Calculations on Ba2MgZn3Bi4 [C222] (wavelength: 633, thickness: 10) with r²SCAN+rVV10, for the best-conducting or the mean polarisation yield a photon energy for an interband contribution of 1 to the imaginary permittivity (light polarized along the best-conducting direction or polarization-averaged) of 0.31 eV.